{"compound": "amorphous InGaZnO4", "system": "Ga atom (bonded to 4 O; to 5 O without the defect; 2.19 Å from the defect) at an O vacancy (charge +2; the missing O was bonded to 2 In, 1 Ga and 1 Zn; nearest metals Ga at 2.2 Å, Zn at 2.4 Å, In at 2.4 Å, In at 3.0 Å and Zn at 3.4 Å)", "method": "r2SCAN", "remark": "such values missed their lab check; a learned potential made the glass", "quadrupole coupling C_Q of ⁷¹Ga [MHz]": 26.0, "field-gradient asymmetry η": 0.28}